Task: estimate the MS2 result for the (001) surface plane of cubic TaC (film thickness 4.4 Å).
Answer: electronic DOS in a window of about ±0.2 eV centered on the Fermi energy 0.361 states/eV per atom

Q: What does PBE give for the (11-20) surface plane of trigonal GeSiCSn (P3m1) (film thickness 5.6 Å)?
A: The electronic DOS in a window of about ±0.2 eV centered on the Fermi energy is 0.385 states/eV per atom.